film of bismuth oxychloride (001) (P4/nmm) on gallium arsenide (110) (F$\bar{4}$3m) | r2SCAN+rVV10 with HSE06 band edges | VBO (film relative to the substrate) -3.00 eV | CBO (film relative to the substrate) -0.944 eV
P21/c HfO2(11-1) on P42/mnm SnO2(110) | r2SCAN+rVV10 with HSE06 band edges | VBO (film relative to the substrate) 0.406 eV | CBO (film relative to the substrate) 3.22 eV
film of tin dioxide (100) (P4$_2$/mnm) on BST50(100) (I4mm) [perovskite (110)] | r2SCAN+rVV10 with HSE06 band edges | VBO (film relative to the substrate) -0.532 eV | CBO (film relative to the substrate) -0.985 eV
film of AlInAs$_2$(100) (P$\bar{4}$m2) [zincblende (110)] on titanium dioxide (110) (P4$_2$/mnm) | r2SCAN+rVV10 with HSE06 band edges | VBO (film relative to the substrate) 2.20 eV | CBO (film relative to the substrate) 0.228 eV
P63mc CdSe(11-20) on Fm-3m Rb2TeCl6(100), fit 2 | r2SCAN+rVV10 with HSE06 band edges | VBO (film relative to the substrate) 1.02 eV | CBO (film relative to the substrate) -0.602 eV
film of holmium nitride (100) (Fm$\bar{3}$m) on strontium zirconate (110) (Pm$\bar{3}$m) | r2SCAN+rVV10 with HSE06 band edges (remark: 4f levels left out) | VBO (film relative to the substrate) 2.19 eV | CBO (film relative to the substrate) -1.83 eV
R-3 CaSnF6(01-12) on I41/amd TiO2(101) | r2SCAN+rVV10 with HSE06 band edges | VBO (film relative to the substrate) -2.54 eV | CBO (film relative to the substrate) 1.84 eV
film of copper aluminum oxide (10$\bar{1}$0) (P6$_3$/mmc) on BaHfN$_2$(001) (P4/nmm) | r2SCAN+rVV10 with HSE06 band edges | VBO (film relative to the substrate) -2.26 eV | CBO (film relative to the substrate) -0.898 eV
film of strontium bismuth tantalate (100) (Cmc2$_1$) on alumina(100) (C2/m) | r2SCAN+rVV10 with HSE06 band edges | VBO (film relative to the substrate) -0.255 eV | CBO (film relative to the substrate) -3.16 eV
film of boron nitride (0001) (P6$_3$/mmc) on thorium disulfide (001) (Pnma) | r2SCAN+rVV10 with HSE06 band edges | VBO (film relative to the substrate) -1.68 eV | CBO (film relative to the substrate) 2.18 eV
film of Na$_2$PtO$_2$(010) (Immm) on ScPtSb(110) (F$\bar{4}$3m), fit 2 | r2SCAN+rVV10 with HSE06 band edges | VBO (film relative to the substrate) -1.97 eV | CBO (film relative to the substrate) 0.439 eV
film of strontium dialuminate (001) (C2/c) on boron nitride (110) (F$\bar{4}$3m) | r2SCAN+rVV10 with HSE06 band edges | VBO (film relative to the substrate) -1.96 eV | CBO (film relative to the substrate) -2.16 eV